Compound & Symmetry & Functional & Magnetic moment [μB/atom] \\
\hline
NpSr$_2$Tl$_2$O$_6$ & C2/m, No. 12 & DFT-r2SCAN & 0.09 \\
RhFe$_2$ & Cmmm, No. 65 & DFT-r2SCAN & 2.33 \\
C$_{18}$H$_{14}$MnN$_8$O$_4$ & P-1, No. 2 & r2SCAN+rVV10 & 0.11 \\
C22H32MnN12O10 & P-1 & r2SCAN+rVV10 & 0.06 \\
PuMn$_2$RbCl$_8$ & R32, No. 155 & r2SCAN+U+rVV10 & 1.25 \\
Pd$_6$Fe$_2$Mn & C2/m, No. 12 & DFT-r2SCAN & 1.40 \\
Ru$_4$Ti$_3$Ba$_2$O$_{18}$ & P2$_1$/c, No. 14 & DFT-r2SCAN & 0.00 \\
NpCsF$_5$ & C2/c, No. 15 & DFT-r2SCAN & 0.00 \\
UCeNa$_2$Se$_4$ & P2/m, No. 10 & r2SCAN+rVV10 & 0.00 \\
KEuVSe4 & P21/m & r2SCAN+rVV10 & 1.00 \\
KCu2H3S2O10 & C2/m & r2SCAN+U & 0.00 \\
Rh$_2$CeSi$_2$ & I4/mmm, No. 139 & DFT-r2SCAN & 0.00 \\
CaNpO$_8$Se$_2$ & P-1, No. 2 & DFT-r2SCAN & 0.00 \\
CoS & P6$_3$/m, No. 176 & DFT-r2SCAN & 0.00 \\
Ni14ZnSn & P4/mmm & DFT-r2SCAN & 0.53 \\
CaLa2RuO6 & P21/c & DFT-r2SCAN & 0.20 \\